Calculated properties

(001) CoTi2S4 surface (space group No. 12), 5.1 Å slab by r2SCAN+rVV10 -> surface energy 1.80 J/m²
(10-11) La4ZnAl2 surface (space group No. 166), 4.5 Å slab by DFT (r2SCAN) -> surface energy 0.94 J/m²
PdAgF4 (space group P21/c), (001) surface, 11.2 Å film by HISS+SOC (remark: doubtful: it includes the strain energy of another functional's geometry) -> surface energy 0.20 J/m²
(11-20) LaIrAl2 surface (space group No. 160), 6.5 Å slab by vdW-DF3-opt2 (remark: doubtful: it includes the strain energy of another functional's geometry) -> surface energy 1.41 J/m²
ScHf2Zr3N6 (space group C2/m), (010) surface, 4.8 Å film by DFT (PBEsol) -> surface energy 3.28 J/m²
Ti4IrCu (space group P4/mmm), (110) surface, 8.5 Å film by HSE03 (remark: doubtful: it includes the strain energy of another functional's geometry) -> surface energy 2.23 J/m²
(10-10) hexagonal trisodium phosphide surface (space group No. 194), 17.1 Å slab by DFT (PBEsol) -> surface energy 0.82 J/m²
(101) CaLaCo4P4 surface (space group No. 123), 10.6 Å slab by DFT (r2SCAN) -> surface energy 1.38 J/m²
(010) Sr2MgPt2Sn3 surface (space group No. 8), 11.1 Å slab by PET-OMat-S (machine-learned potential) -> surface energy 0.79 J/m²
(010) Ag2AlTe3 surface (space group No. 9), 6.6 Å slab by PET-OMat-S (machine-learned potential) -> surface energy 0.29 J/m²
(11-20) LaRu surface (space group No. 194), 7.3 Å slab by HISS (remark: doubtful: it includes the strain energy of another functional's geometry) -> surface energy 1.29 J/m²
(100) NiCu surface (space group No. 62), 3.5 Å slab by MACE-MPA-0 (machine-learned potential) -> surface energy 1.76 J/m²
(100) BaVAs2O8 surface (space group No. 12), 8.2 Å slab by DFT (PBEsol) -> surface energy 0.62 J/m²
(010) In2VO5 surface (space group No. 63), 10.7 Å slab by DFT (PBEsol) (remark: doubtful) -> surface energy 0.83 J/m²
(010) Y2ScN3 surface (space group No. 71), 4.8 Å slab by HISS (remark: doubtful: it includes the strain energy of another functional's geometry) -> surface energy 1.09 J/m²
(10-10) Ba2Pt3Zn6 surface (space group No. 189), 13.5 Å slab by r2SCAN+SOC (remark: doubtful: it includes the strain energy of another functional's geometry) -> surface energy 0.70 J/m²